Calculated properties

Compound; System; Method; Remark; Thermochemical threshold at 0 K [eV]
the gas-phase dissociative electron attachment e⁻ + BiOF → BiF + O⁻; -; B2GP-PLYP-D3(BJ)//ωB97X-D3(BJ); not checked against measurements; 2.35
the gas-phase dissociative ionization e⁻ + Ag(O2CH) → Ag + O2CH⁺ (rearranged) + 2 e⁻; -; PBE0-D3(BJ)//ωB97X-D3(BJ); not checked against measurements; 10.52
gas-phase electron-impact dissociative ionization RhF₂(NH₂) + e⁻ → F⁺ + RhF(NH₂) + 2e⁻; -; ωB97M-V//ωB97X-D3(BJ); "not checked against measurements; a ground state's spin is unsure"; 20.85
gas-phase dissociative ionization e⁻ + LaH(vinyl)2 → LaH(vinyl)⁺ + C2H3 + 2 e⁻; -; r2SCAN-D4//ωB97X-D3(BJ); not checked against measurements; 8.36
gas-phase dissociative electron attachment e⁻ + GaEt3 → GaEt2⁻ + C2H5; -; ωB97M-V//ωB97X-D3(BJ); not checked against measurements; 1.94
dissociative attachment process e + PtBr(CO)₂ → Br⁻ + Pt(CO)₂ in the gas phase; -; B2GP-PLYP-D3(BJ)//ωB97X-D3(BJ); not checked against measurements; -1.72
the gas-phase dissociative ionization e⁻ + AlH(NH2) → AlH + NH2⁺ + 2 e⁻; -; ωB97M-V//ωB97X-D3(BJ); not checked against measurements; 14.03
dissociative electron ionisation of isolated MoCl(CO)₅ (products: MoCl(CO)₄, CO⁺, 2 e⁻); -; ωB97M-V//ωB97X-D3(BJ); not checked against measurements; 15.27
capture of a free electron by vapor-phase WF₅(OH) with dissociation to WF₅⁻ + OH; -; B2GP-PLYP-D3(BJ)//ωB97X-D3(BJ); not checked against measurements; 1.92
formation of the CoCl⁺/NH₂⁻ ion pair in electron collisions with free CoCl(NH₂) molecules; -; CCSD(T)//ωB97X-D3(BJ); not checked against measurements; 11.44
gas-phase ion-pair formation e⁻ + ZrCl3(NHtBu) → ZrCl2(NHtBu)⁺ (rearranged) + Cl⁻ + e⁻; -; PBE0-D3(BJ)//ωB97X-D3(BJ); not checked against measurements; 8.00
dissociative electron attachment to gas-phase IF₄ yielding IF₃⁻ + F; -; B2GP-PLYP-D3(BJ)//ωB97X-D3(BJ); not checked against measurements; -0.87
gas-phase dissociative electron attachment e⁻ + SnHEt2 → SnEt2 + H⁻; -; ωB97M-V//ωB97X-D3(BJ); not checked against measurements; 1.23
dissociative electron attachment to gas-phase WHF₄ yielding WF₄⁻ + H; -; PBE0-D3(BJ)//ωB97X-D3(BJ); not checked against measurements; 0.38
gas-phase ion-pair dissociation e⁻ + InFCl₂ → InCl₂⁺ + F⁻ + e⁻; -; r2SCAN-D4//ωB97X-D3(BJ); not checked against measurements; 9.36
dissociative attachment process e + SiHBr₂ → H⁻ + SiBr₂ in the gas phase; -; ωB97M-V//ωB97X-D3(BJ); not checked against measurements; 1.12
gas-phase dissociative electron attachment e⁻ + Se(vinyl)Cl → SeCl + C2H3⁻; -; r2SCAN-D4//ωB97X-D3(BJ); not checked against measurements; 2.43
dissociative attachment process e + ReO₃F → F⁻ + ReO₃ in the gas phase; -; CCSD(T)//ωB97X-D3(BJ); "not checked against measurements; some of this molecule's thresholds have a large triples correction"; 2.04
gas-phase dissociative electron attachment e⁻ + SiF4(NMe3) → SiF4⁻ + NMe3; -; B2GP-PLYP-D3(BJ)//ωB97X-D3(BJ); not checked against measurements; 0.91
gas-phase dissociative ionization e⁻ + Ru(MeCp)(NH2) → Ru(MeCp)⁺ + NH2 + 2 e⁻; -; B2GP-PLYP-D3(BJ)//ωB97X-D3(BJ); not checked against measurements; 9.48
gas-phase dissociative electron attachment e⁻ + CF2=CFCH=CH2 → CH2CHCFCF + F⁻; parent molecule: 1,1,2-trifluoro-1,3-butadiene; B2GP-PLYP-D3(BJ)//ωB97X-D3(BJ); not checked against measurements; 2.12
gas-phase dissociative electron attachment e⁻ + AsCl2(NHMe) → AsCl(NHMe)⁻ + Cl; -; ωB97M-V//ωB97X-D3(BJ); not checked against measurements; 1.93
gas-phase dissociative electron attachment e⁻ + SnMe2(OH)2 → SnMe(OH)2 + CH3⁻; -; B2GP-PLYP-D3(BJ)//ωB97X-D3(BJ); not checked against measurements; 2.88
the gas-phase dissociative ionization e⁻ + Ni(CO)(PF3) → Ni(PF3)⁺ + CO + 2 e⁻; -; r2SCAN-D4//ωB97X-D3(BJ); not checked against measurements; 9.98